Relaxed structures from a DFT study of GaEt3 adsorbed on fluorinated anatase TiO2(101), with 5.2 terminal F and 5.2 bridging F per nm²

They can include metastable forms and reference structures, such as a clean host or a free molecule. Learned potentials proposed many of the starting structures, and made any amorphous part.

A slab (C6F24GaH15O84Ti48), relaxed in r2SCAN+rVV10 with the first 42 atoms held:
178
Lattice="11.3252 0 0 0 10.2475 0 0 0 36" pbc="T T F"
F 3.767 3.546 5.002
F 7.538 3.544 5.002
F 11.314 3.545 5
F 1.879 8.669 5.002
F 5.65 8.667 5.001
F 9.429 8.669 5.001
F 3.764 1.224 6.089
F 7.542 1.224 6.09
F 11.317 1.224 6.089
F 1.877 6.347 6.089
F 5.652 6.347 6.089
F 9.429 6.348 6.089
Ti 3.766 3.128 6.697
Ti 7.542 3.128 6.697
Ti 11.317 3.127 6.695
Ti 1.878 8.25 6.697
Ti 5.652 8.25 6.696
Ti 9.428 8.251 6.696
O 1.878 3.411 6.979
O 5.653 3.412 6.982
O 9.428 3.411 6.98
O 3.765 8.535 6.982
O 7.541 8.535 6.98
O 11.316 8.536 6.98
O 3.765 4.921 7.495
O 7.541 4.921 7.494
O 11.316 4.92 7.494
O 1.878 10.044 7.495
O 5.653 10.044 7.493
O 9.428 10.045 7.494
Ti 3.766 0.142 7.724
Ti 7.541 0.141 7.724
Ti 11.317 0.142 7.724
Ti 1.879 5.265 7.725
Ti 5.654 5.265 7.725
Ti 9.43 5.266 7.725
O 3.767 1.957 8.402
O 7.542 1.957 8.403
O 11.316 1.958 8.403
O 1.879 7.081 8.402
O 5.655 7.081 8.403
O 9.43 7.081 8.403
O 1.878 4.923 9.573
O 5.654 4.924 9.571
O 9.43 4.923 9.573
O 3.766 10.047 9.571
O 7.542 10.046 9.572
O 11.316 10.047 9.573
Ti 3.765 1.677 10.265
Ti 7.544 1.677 10.266
Ti 11.316 1.675 10.266
Ti 1.877 6.801 10.266
Ti 5.655 6.808 10.267
Ti 9.43 6.799 10.266
O 1.878 2.024 10.463
O 5.654 2.024 10.462
O 9.429 2.023 10.464
O 3.765 7.148 10.462
O 7.543 7.148 10.463
O 11.316 7.148 10.464
O 3.766 3.505 11.042
O 7.542 3.505 11.042
O 11.316 3.504 11.045
O 1.877 8.629 11.043
O 5.654 8.63 11.041
O 9.43 8.629 11.045
Ti 1.877 3.857 11.212
Ti 5.654 3.86 11.194
Ti 9.43 3.857 11.215
Ti 3.764 8.98 11.21
Ti 7.544 8.982 11.213
Ti 11.316 8.983 11.217
O 3.764 0.589 11.91
O 7.545 0.589 11.912
O 11.316 0.589 11.914
O 1.876 5.713 11.913
O 5.655 5.716 11.91
O 9.43 5.712 11.915
O 1.877 3.552 13.111
O 5.655 3.556 13.098
O 9.431 3.551 13.112
O 3.766 8.674 13.105
O 7.541 8.675 13.11
O 11.317 8.677 13.114
Ti 3.762 0.285 13.771
Ti 7.548 0.284 13.774
Ti 11.316 0.283 13.778
Ti 1.875 5.409 13.774
Ti 5.654 5.427 13.772
Ti 9.431 5.406 13.776
O 1.877 0.643 13.973
O 5.655 0.642 13.965
O 9.431 0.642 13.975
O 3.765 5.768 13.969
O 7.543 5.766 13.975
O 11.316 5.764 13.98
O 3.766 2.116 14.564
O 7.543 2.117 14.564
O 11.316 2.116 14.574
O 1.876 7.24 14.569
O 5.655 7.241 14.57
O 9.431 7.24 14.567
Ti 1.877 2.465 14.73
Ti 5.654 2.473 14.673
Ti 9.431 2.464 14.739
Ti 3.76 7.587 14.73
Ti 7.548 7.588 14.734
Ti 11.315 7.59 14.743
O 1.884 4.348 15.446
O 5.648 4.349 15.433
O 9.428 4.346 15.448
O 3.755 9.469 15.433
O 7.557 9.472 15.443
O 11.315 9.475 15.453
O 1.871 2.19 16.639
O 5.661 2.185 16.603
O 9.433 2.188 16.648
O 3.757 7.314 16.632
O 7.554 7.315 16.637
O 11.31 7.316 16.642
Ti 1.872 4.032 17.263
Ti 9.432 4.023 17.265
Ti 5.655 4.072 17.253
Ti 3.755 9.148 17.25
Ti 7.558 9.139 17.259
Ti 11.314 9.137 17.27
O 3.765 4.365 17.535
O 7.544 4.378 17.514
O 11.313 4.376 17.52
O 1.874 9.496 17.518
O 5.657 9.505 17.467
O 9.433 9.499 17.53
O 3.769 0.762 18.001
O 5.651 5.88 18.027
O 7.537 0.748 18.069
O 11.321 0.743 18.117
Ti 5.659 1.074 18.125
O 1.879 5.88 18.056
O 9.427 5.878 18.083
Ti 9.434 1.048 18.33
Ti 1.877 1.051 18.291
Ti 3.756 6.171 18.31
Ti 7.552 6.165 18.323
Ti 11.315 6.163 18.337
F 1.854 2.948 18.935
F 5.686 2.935 18.896
F 9.418 2.949 18.946
F 3.786 8.082 18.931
F 7.517 8.067 18.941
F 11.322 8.058 18.947
F 5.556 0.632 19.985
F 2.045 0.652 20.03
F 0.012 5.731 20.045
F 7.496 5.738 20.036
F 3.778 5.771 20.033
F 9.372 0.65 20.055
H 3.782 2.965 20.475
H 7.199 2.616 20.9
H 5.712 8.421 20.937
C 3.91 2.791 21.545
H 3.307 9.115 21.513
Ga 4.559 0.953 21.669
H 1.815 2.346 21.949
H 4.689 3.481 21.872
C 5.291 8.351 21.941
H 7.051 0.322 22.042
C 7.361 2.51 21.975
H 8.453 2.474 22.099
H 2.242 4.045 22.102
H 4.926 7.327 22.061
C 4.16 9.354 22.157
C 2.597 3.028 22.287
C 6.775 1.262 22.514
H 6.999 3.404 22.479
H 6.106 8.494 22.654
H 3.792 9.33 23.186
H 2.706 2.908 23.367
H 6.516 1.203 23.568

A slab (C6F24GaH15O84Ti48), relaxed in r2SCAN+rVV10 with the first 42 atoms held:
178
Lattice="11.3252 0 0 0 10.2475 0 0 0 36" pbc="T T F"
F 3.767 3.546 5.002
F 7.538 3.544 5.002
F 11.314 3.545 5
F 1.879 8.669 5.002
F 5.65 8.667 5.001
F 9.429 8.669 5.001
F 3.764 1.224 6.089
F 7.542 1.224 6.09
F 11.317 1.224 6.089
F 1.877 6.347 6.089
F 5.652 6.347 6.089
F 9.429 6.348 6.089
Ti 3.766 3.128 6.697
Ti 7.542 3.128 6.697
Ti 11.317 3.127 6.695
Ti 1.878 8.25 6.697
Ti 5.652 8.25 6.696
Ti 9.428 8.251 6.696
O 1.878 3.411 6.979
O 5.653 3.412 6.982
O 9.428 3.411 6.98
O 3.765 8.535 6.982
O 7.541 8.535 6.98
O 11.316 8.536 6.98
O 3.765 4.921 7.495
O 7.541 4.921 7.494
O 11.316 4.92 7.494
O 1.878 10.044 7.495
O 5.653 10.044 7.493
O 9.428 10.045 7.494
Ti 3.766 0.142 7.724
Ti 7.541 0.141 7.724
Ti 11.317 0.142 7.724
Ti 1.879 5.265 7.725
Ti 5.654 5.265 7.725
Ti 9.43 5.266 7.725
O 3.767 1.957 8.402
O 7.542 1.957 8.403
O 11.316 1.958 8.403
O 1.879 7.081 8.402
O 5.655 7.081 8.403
O 9.43 7.081 8.403
O 1.879 4.923 9.572
O 5.654 4.923 9.573
O 9.428 4.923 9.572
O 3.767 10.047 9.573
O 7.54 10.047 9.573
O 11.316 10.048 9.57
Ti 3.768 1.677 10.266
Ti 7.54 1.676 10.265
Ti 11.316 1.685 10.267
Ti 1.881 6.801 10.266
Ti 5.654 6.799 10.267
Ti 9.426 6.8 10.267
O 1.88 2.024 10.462
O 5.654 2.024 10.464
O 9.427 2.025 10.464
O 3.767 7.148 10.463
O 7.541 7.147 10.463
O 11.316 7.148 10.462
O 3.767 3.505 11.043
O 7.54 3.505 11.045
O 11.316 3.506 11.041
O 1.879 8.629 11.042
O 5.654 8.627 11.045
O 9.428 8.629 11.042
Ti 1.881 3.857 11.212
Ti 5.654 3.859 11.218
Ti 9.426 3.858 11.213
Ti 3.768 8.982 11.212
Ti 7.54 8.981 11.214
Ti 11.316 8.985 11.193
O 3.769 0.589 11.913
O 7.54 0.589 11.914
O 11.316 0.593 11.909
O 1.882 5.713 11.911
O 5.654 5.713 11.914
O 9.425 5.713 11.912
O 1.879 3.55 13.106
O 5.653 3.553 13.115
O 9.429 3.551 13.109
O 3.768 8.676 13.111
O 7.539 8.675 13.112
O 11.316 8.68 13.097
Ti 3.77 0.285 13.775
Ti 7.539 0.283 13.775
Ti 11.316 0.304 13.771
Ti 1.884 5.409 13.772
Ti 5.654 5.407 13.779
Ti 9.422 5.408 13.774
O 1.881 0.644 13.97
O 5.654 0.641 13.98
O 9.427 0.643 13.974
O 3.768 5.766 13.974
O 7.539 5.766 13.975
O 11.316 5.766 13.964
O 3.769 2.117 14.569
O 7.539 2.117 14.568
O 11.316 2.118 14.57
O 1.879 7.24 14.564
O 5.654 7.24 14.574
O 9.427 7.241 14.564
Ti 1.885 2.464 14.731
Ti 5.655 2.466 14.744
Ti 9.422 2.465 14.734
Ti 3.768 7.59 14.732
Ti 7.539 7.588 14.738
Ti 11.316 7.597 14.671
O 1.89 4.346 15.435
O 9.414 4.349 15.442
O 3.764 9.472 15.447
O 7.542 9.47 15.448
O 11.32 9.473 15.431
O 5.655 4.351 15.454
O 1.888 2.191 16.634
O 5.657 2.192 16.643
O 9.417 2.192 16.636
O 3.774 7.314 16.642
O 7.537 7.313 16.647
O 11.311 7.309 16.601
Ti 1.891 4.023 17.252
Ti 5.655 4.014 17.27
Ti 9.413 4.018 17.258
Ti 7.537 9.147 17.265
Ti 3.772 9.153 17.264
Ti 11.316 9.199 17.251
O 3.77 4.372 17.522
O 7.538 4.376 17.528
O 11.313 4.382 17.468
O 1.881 9.495 17.526
O 5.655 9.498 17.524
O 9.427 9.5 17.515
O 11.318 0.757 18.025
O 1.875 5.883 18.012
O 3.765 0.757 18.065
O 7.543 0.755 18.079
O 5.65 5.868 18.115
O 9.434 5.874 18.063
Ti 11.315 6.201 18.121
Ti 1.89 1.046 18.313
Ti 5.655 1.04 18.338
Ti 9.418 1.042 18.32
Ti 3.769 6.174 18.3
Ti 7.538 6.172 18.327
F 5.651 2.936 18.948
F 9.448 2.945 18.939
F 1.857 2.956 18.935
F 3.773 8.071 18.939
F 7.552 8.073 18.945
F 11.3 8.061 18.894
F 1.853 0.641 20.034
F 5.644 0.611 20.046
F 9.476 0.614 20.034
F 0.062 5.759 19.985
F 3.62 5.773 20.036
F 7.606 5.773 20.053
H 9.655 7.719 20.849
H 11.15 3.293 20.858
H 2.507 7.866 21.143
H 0.865 8.486 21.153
H 2.202 3.956 21.551
Ga 0.946 6.037 21.722
C 1.577 7.885 21.72
C 0.199 3.19 21.877
C 9.538 7.661 21.933
H 0.55 2.161 21.985
H 9.751 5.463 22.023
H 8.454 7.707 22.111
C 1.326 4.179 22.171
H 9.984 8.545 22.388
C 10.062 6.394 22.49
H 10.679 3.321 22.556
H 2.204 9.48 23.041
C 1.812 8.463 23.112
H 1.655 4.118 23.212
H 10.302 6.337 23.549
H 2.535 7.877 23.685
H 0.89 8.511 23.697
